{"formula": "isolated system of one neutral vanadium atom and one neutral zirconium atom", "case": "lowest electronic state found, relative to the separated-atom limit", "xc": "scalar-relativistic r2SCAN", "remark": "not checked against measurements; r2SCAN's free V atom has a configuration that isn't the lowest in CCSD(T); r2SCAN's free Zr atom has a configuration that isn't the lowest in CCSD(T)", "pair interaction energy at an interatomic distance of 0.9 Å [eV]": 178.1, "pair interaction energy at an interatomic distance of 1 Å [eV]": 108.0, "pair interaction energy at an interatomic distance of 1.1 Å [eV]": 64.78, "pair interaction energy at an interatomic distance of 1.2 Å [eV]": 38.39, "pair interaction energy at an interatomic distance of 1.3 Å [eV]": 21.92, "pair interaction energy at an interatomic distance of 1.4 Å [eV]": 11.67}
{"formula": "an isolated pair of neutral Cr and Xe atoms", "case": "lowest electronic state found, relative to the separate atoms", "xc": "scalar-relativistic LDA", "remark": "not checked against measurements", "pair interaction energy at an interatomic distance of 1.3 Å [eV]": 51.58, "pair interaction energy at an interatomic distance of 1.4 Å [eV]": 34.59, "pair interaction energy at an interatomic distance of 1.5 Å [eV]": 23.32, "pair interaction energy at an interatomic distance of 1.6 Å [eV]": 15.74, "pair interaction energy at an interatomic distance of 1.8 Å [eV]": 7.146, "pair interaction energy at an interatomic distance of 2 Å [eV]": 3.287}
{"formula": "isolated system of one neutral carbon atom and one neutral sodium atom", "case": "lowest electronic state found, relative to the separated-atom limit", "xc": "scalar-relativistic CCSD(T)", "remark": "not checked against measurements", "pair interaction energy at an interatomic distance of 0.07 Å [eV]": 8667.6, "pair interaction energy at an interatomic distance of 0.1 Å [eV]": 5172.9, "pair interaction energy at an interatomic distance of 0.125 Å [eV]": 3633.1, "pair interaction energy at an interatomic distance of 0.15 Å [eV]": 2670.8, "pair interaction energy at an interatomic distance of 0.2 Å [eV]": 1599.2, "pair interaction energy at an interatomic distance of 0.25 Å [eV]": 1063.2}
{"formula": "isolated system of one neutral oxygen atom and one neutral copper atom", "case": "lowest electronic state found, relative to the separated-atom limit", "xc": "scalar-relativistic LDA", "remark": "not checked against measurements", "pair interaction energy at an interatomic distance of 0.125 Å [eV]": 11075.6, "pair interaction energy at an interatomic distance of 0.15 Å [eV]": 7980.2, "pair interaction energy at an interatomic distance of 0.2 Å [eV]": 4514.2, "pair interaction energy at an interatomic distance of 0.25 Å [eV]": 2804.1, "pair interaction energy at an interatomic distance of 0.3 Å [eV]": 1875.4, "pair interaction energy at an interatomic distance of 0.35 Å [eV]": 1304.6}
{"formula": "isolated system of one neutral boron atom and one neutral molybdenum atom", "case": "lowest electronic state found, relative to the separated-atom limit", "xc": "scalar-relativistic PBE0", "remark": "not checked against measurements", "pair interaction energy at an interatomic distance of 0.125 Å [eV]": 9729.1, "pair interaction energy at an interatomic distance of 0.15 Å [eV]": 7027.9, "pair interaction energy at an interatomic distance of 0.2 Å [eV]": 4113.2, "pair interaction energy at an interatomic distance of 0.25 Å [eV]": 2669.0, "pair interaction energy at an interatomic distance of 0.3 Å [eV]": 1793.9, "pair interaction energy at an interatomic distance of 0.35 Å [eV]": 1229.6}
{"formula": "isolated system of one neutral lithium atom and one neutral indium atom", "case": "lowest electronic state found, relative to the separated-atom limit", "xc": "scalar-relativistic r2SCAN", "remark": "not checked against measurements", "pair interaction energy at an interatomic distance of 0.8 Å [eV]": 79.18, "pair interaction energy at an interatomic distance of 0.9 Å [eV]": 50.45, "pair interaction energy at an interatomic distance of 1 Å [eV]": 32.81, "pair interaction energy at an interatomic distance of 1.1 Å [eV]": 21.86, "pair interaction energy at an interatomic distance of 1.2 Å [eV]": 14.89, "pair interaction energy at an interatomic distance of 1.3 Å [eV]": 10.30}
{"formula": "an isolated pair of neutral Ni and Bi atoms", "case": "lowest electronic state found, relative to the separate atoms", "xc": "scalar-relativistic MP2", "remark": "not checked against measurements; lacks spin-orbit coupling, which matters here", "pair interaction energy at an interatomic distance of 1 Å [eV]": 196.2, "pair interaction energy at an interatomic distance of 1.1 Å [eV]": 122.9, "pair interaction energy at an interatomic distance of 1.2 Å [eV]": 76.43, "pair interaction energy at an interatomic distance of 1.3 Å [eV]": 47.33, "pair interaction energy at an interatomic distance of 1.4 Å [eV]": 29.01, "pair interaction energy at an interatomic distance of 2.2 Å [eV]": -1.502}
{"formula": "isolated system of one neutral chlorine atom and one neutral scandium atom", "case": "lowest electronic state found, relative to the separated-atom limit", "xc": "scalar-relativistic r2SCAN", "remark": "not checked against measurements", "pair interaction energy at an interatomic distance of 0.15 Å [eV]": 12212.0, "pair interaction energy at an interatomic distance of 0.2 Å [eV]": 7015.5, "pair interaction energy at an interatomic distance of 0.25 Å [eV]": 4502.1, "pair interaction energy at an interatomic distance of 0.3 Å [eV]": 3026.0, "pair interaction energy at an interatomic distance of 0.35 Å [eV]": 2069.9, "pair interaction energy at an interatomic distance of 0.4 Å [eV]": 1465.9}
{"formula": "isolated system of one neutral iridium atom and one neutral bismuth atom", "case": "lowest electronic state found, relative to the separated-atom limit", "xc": "scalar-relativistic CCSD(T)", "remark": "not checked against measurements", "pair interaction energy at an interatomic distance of 0.45 Å [eV]": 8289.1, "pair interaction energy at an interatomic distance of 0.9 Å [eV]": 619.3, "pair interaction energy at an interatomic distance of 1 Å [eV]": 389.7, "pair interaction energy at an interatomic distance of 1.1 Å [eV]": 250.4}
{"formula": "isolated system of one neutral xenon atom and one neutral iridium atom", "case": "lowest electronic state found, relative to the separated-atom limit", "xc": "scalar-relativistic MP2", "remark": "not checked against measurements; lacks spin-orbit coupling, which matters here", "pair interaction energy at an interatomic distance of 2 Å [eV]": 2.923, "pair interaction energy at an interatomic distance of 2.2 Å [eV]": 0.586, "pair interaction energy at an interatomic distance of 2.4 Å [eV]": -0.089, "pair interaction energy at an interatomic distance of 2.6 Å [eV]": 0.153, "pair interaction energy at an interatomic distance of 2.8 Å [eV]": -0.036}
{"formula": "an isolated pair of neutral K and Ru atoms", "case": "lowest electronic state found, relative to the separate atoms", "xc": "scalar-relativistic Hartree-Fock", "remark": "not checked against measurements", "pair interaction energy at an interatomic distance of 0.6 Å [eV]": 863.2, "pair interaction energy at an interatomic distance of 0.7 Å [eV]": 521.8, "pair interaction energy at an interatomic distance of 0.8 Å [eV]": 311.6, "pair interaction energy at an interatomic distance of 0.9 Å [eV]": 189.3, "pair interaction energy at an interatomic distance of 1 Å [eV]": 119.8, "pair interaction energy at an interatomic distance of 1.1 Å [eV]": 78.92}
{"formula": "isolated system of one neutral bromine atom and one neutral cadmium atom", "case": "lowest electronic state found, relative to the separated-atom limit", "xc": "scalar-relativistic PBE0", "remark": "not checked against measurements", "pair interaction energy at an interatomic distance of 1.3 Å [eV]": 50.35, "pair interaction energy at an interatomic distance of 1.4 Å [eV]": 32.79, "pair interaction energy at an interatomic distance of 1.5 Å [eV]": 21.12, "pair interaction energy at an interatomic distance of 1.6 Å [eV]": 13.26, "pair interaction energy at an interatomic distance of 1.8 Å [eV]": 4.382, "pair interaction energy at an interatomic distance of 2 Å [eV]": 0.428}
{"formula": "isolated system of one neutral beryllium atom and one neutral gold atom", "case": "lowest electronic state found, relative to the separated-atom limit", "xc": "scalar-relativistic MP2", "remark": "not checked against measurements", "pair interaction energy at an interatomic distance of 0.15 Å [eV]": 9143.1, "pair interaction energy at an interatomic distance of 0.2 Å [eV]": 5055.4, "pair interaction energy at an interatomic distance of 0.25 Å [eV]": 3108.8, "pair interaction energy at an interatomic distance of 0.3 Å [eV]": 2049.7, "pair interaction energy at an interatomic distance of 0.35 Å [eV]": 1401.0, "pair interaction energy at an interatomic distance of 0.4 Å [eV]": 980.9}
{"formula": "isolated system of one neutral scandium atom and one neutral cesium atom", "case": "lowest electronic state found, relative to the separated-atom limit", "xc": "scalar-relativistic Hartree-Fock", "remark": "not checked against measurements", "pair interaction energy at an interatomic distance of 0.6 Å [eV]": 1086.4, "pair interaction energy at an interatomic distance of 0.7 Å [eV]": 654.1, "pair interaction energy at an interatomic distance of 0.8 Å [eV]": 424.5, "pair interaction energy at an interatomic distance of 0.9 Å [eV]": 289.2, "pair interaction energy at an interatomic distance of 1 Å [eV]": 199.7, "pair interaction energy at an interatomic distance of 1.1 Å [eV]": 137.3}
{"formula": "isolated system of one neutral silicon atom and one neutral potassium atom", "case": "lowest electronic state found, relative to the separated-atom limit", "xc": "scalar-relativistic CCSD(T)", "remark": "not checked against measurements", "pair interaction energy at an interatomic distance of 1 Å [eV]": 83.19, "pair interaction energy at an interatomic distance of 1.1 Å [eV]": 55.21, "pair interaction energy at an interatomic distance of 1.2 Å [eV]": 36.79, "pair interaction energy at an interatomic distance of 1.3 Å [eV]": 24.78, "pair interaction energy at an interatomic distance of 1.4 Å [eV]": 17.01, "pair interaction energy at an interatomic distance of 1.5 Å [eV]": 11.91}
{"formula": "isolated system of one neutral silicon atom and one neutral technetium atom", "case": "lowest electronic state found, relative to the separated-atom limit", "xc": "scalar-relativistic LDA", "remark": "not checked against measurements", "pair interaction energy at an interatomic distance of 1.8 Å [eV]": -3.576, "pair interaction energy at an interatomic distance of 2 Å [eV]": -5.059}